Calculated properties

1. ScGaO$_{3}$ (100) surface (space group C2/m), 18.8 Å thick film: DFT-LDA (remark: doubtful: it includes the strain energy of another functional's geometry) E$_{surf}$ 0.79 J/m^2
2. SrZrGaSb (010) surface (space group Amm2), 6.3 Å thick film: DFT (PBE) E$_{surf}$ 0.92 J/m^2
3. ordered Hf$_{0.5}$Zr$_{0.5}$O$_{2}$ (010) surface (space group Pmmn), 3.6 Å thick film: MACE-MPA-0 (machine-learned potential) E$_{surf}$ 0.83 J/m^2
4. orthorhombic NiGe (001) surface (space group Pnma), 5.8 Å thick film: SevenNet-l3i5 (machine-learned potential) E$_{surf}$ 0.97 J/m^2
5. rock-salt NaF (space group Fm-3m), (001) surface, 9.0 Å film: r2SCAN+D3(BJ) (remark: doubtful: it includes the strain energy of another functional's geometry) E$_{surf}$ 0.53 J/m^2
6. MgNi2P (space group Pnma), (100) surface, 12.8 Å film: DFT (PBEsol) E$_{surf}$ 1.64 J/m^2
7. IrPt4 (space group I4/m), (001) surface, 7.9 Å film: SevenNet-0 (machine-learned potential) E$_{surf}$ 1.96 J/m^2
8. ordered Ga$_{0.5}$Al$_{0.5}$P$_{0.5}$Sb$_{0.5}$ (11$\bar{2}$0) surface (space group P3m1), 4.1 Å thick film: PBEsol+D3(BJ) (remark: doubtful: it includes the strain energy of another functional's geometry) E$_{surf}$ 0.71 J/m^2
9. TiIrSi2 (space group P21/m), (010) surface, 6.0 Å film: PET-OMAD-S (machine-learned potential) E$_{surf}$ 1.65 J/m^2
10. ordered Cd$_{0.5}$Zn$_{0.5}$O (010) surface (space group Cm), 8.6 Å thick film: DFT (PBE) E$_{surf}$ 0.72 J/m^2
11. MnFeNi (110) surface (space group Pmmm), 6.0 Å thick film: r2SCAN meta-GGA (remark: doubtful: it includes the strain energy of another functional's geometry) E$_{surf}$ 1.91 J/m^2
12. CoB (010) surface (space group Cmcm), 7.1 Å thick film: SevenNet-l3i5 (machine-learned potential) E$_{surf}$ 2.33 J/m^2
13. HfMoCN (11$\bar{2}$0) surface (space group P3m1), 8.8 Å thick film: MACE-MPA-0 (machine-learned potential) E$_{surf}$ 2.06 J/m^2
14. Hf$_{2}$ZrCN$_{2}$ (10$\bar{1}$0) surface (space group P$\bar{3}$m1), 11.3 Å thick film: DFT (PBE) E$_{surf}$ 2.66 J/m^2
15. ordered In$_{0.2}$Ga$_{0.8}$Sb (11$\bar{2}$0) surface (space group R3m), 6.7 Å thick film: DFT (PBEsol) (remark: doubtful: it includes the strain energy of another functional's geometry) E$_{surf}$ 0.55 J/m^2
16. NaTl-type LiZn (111) surface, 14.2 Å thick film: DFT (PBE) E$_{surf}$ 0.69 J/m^2
17. GaAl2P2As (space group Imm2), (010) surface, 5.9 Å film: DFT (PBEsol) E$_{surf}$ 0.95 J/m^2
18. Ba$_{2}$CdAs$_{2}$ (100) surface (space group Cmc2$_{1}$), 6.8 Å thick film: DFT (PBEsol) E$_{surf}$ 0.84 J/m^2
19. Ga$_{2}$AlAs$_{3}$ (010) surface (space group Cmc2$_{1}$), 10.4 Å thick film: PET-OMAD-S (machine-learned potential) E$_{surf}$ 0.56 J/m^2
20. ThRh$_{2}$Si$_{2}$ (100) surface (space group I4/mmm), 4.1 Å thick film: DFT (PBEsol) E$_{surf}$ 2.05 J/m^2
21. ordered GeS$_{0.5}$Te$_{0.5}$ (010) surface (space group Cm), 6.0 Å thick film: PET-OMat-S (machine-learned potential) E$_{surf}$ 0.32 J/m^2
22. CsCNS (100) surface (space group Pnma), 8.2 Å thick film: DFT (PBE) E$_{surf}$ 0.08 J/m^2
23. CoPdGeSi (001) surface (space group P2$_{1}$), 14.1 Å thick film: MACE-MPA-0 (machine-learned potential) E$_{surf}$ 0.99 J/m^2
24. NiAl$_{3}$ (010) surface (space group C2/m), 5.6 Å thick film: EAM (force field) E$_{surf}$ 1.24 J/m^2
25. ZrTiN (010) surface (space group Cmmm), 15.4 Å thick film: PET-OMAD-S (machine-learned potential) E$_{surf}$ 2.35 J/m^2
26. SnO$_{2}$ (0001) surface (space group P3$_{2}$21), 8.3 Å thick film: DFT (PBE) (remark: doubtful: it includes the strain energy of another functional's geometry) E$_{surf}$ 0.59 J/m^2
27. Ni2ZnCu (space group Fm-3m), (110) surface, 8.0 Å film: DFT (PBEsol) E$_{surf}$ 1.93 J/m^2
28. Pt5NiSi3 (space group Amm2), (010) surface, 16.9 Å film: PET-OMat-S (machine-learned potential) E$_{surf}$ 1.42 J/m^2
29. Cu$_{4}$TiS$_{4}$ (001) surface (space group I$\bar{4}$2m), 10.5 Å thick film: DFT (PBEsol) E$_{surf}$ 0.34 J/m^2
30. wurtzite CdSe (11$\bar{2}$0) surface (space group P6$_{3}$mc), 10.8 Å thick film: r2SCAN+D3(BJ) (remark: doubtful: it includes the strain energy of another functional's geometry) E$_{surf}$ 0.44 J/m^2
31. white tin (Sn), (101) facet, 11.3 Å thick film: DFT (PBE) E$_{surf}$ 0.37 J/m^2 [experimental value: Sn (I41/amd): mean surface energy = 0.685 J/m² (in Sn vapour, wire stretching)]
32. ordered ZnS$_{0.6}$Se$_{0.4}$ (11$\bar{2}$0) surface (space group R3m), 5.9 Å thick film: PET-OMat-S (machine-learned potential) E$_{surf}$ 0.36 J/m^2